DFT results

Formula & Symmetry & Case & Functional & Remark & Result \\
\hline
baddeleyite-type hafnium dioxide & - & complex formed by a Ba substitutional on Hf and a W substitutional on Hf (Ba_Hf–W_Hf), charge -2, spin 1, about C1 symmetry, nucleus: Hf with 7 O at 2.05 to 2.25 Å, 3.46 Å from the atom with the most spin & HSE06 hybrid DFT & - & integrated spin magnetization in the atom's Voronoi volume 0.003 electrons; d-orbital spin population in the atom's PAW sphere 0.003 electrons \\
α-quartz silicon dioxide & No. 154 & complex formed by a Ge substitutional on Si and an interstitial Na atom (Ge_Si–Naᵢ), total magnetization (μB): 0 for q = +1, 1 for q = 0, metastable minimum for q = 0 & HSE06 hybrid DFT & one charge is never the lowest (negative U); from an extrapolated curve; such values missed their lab check & Franck–Condon relaxation energy in charge state 0 after a vertical transition from charge state +1 2.49 eV; S (q = 0, from the q = +1 geometry) 76 \\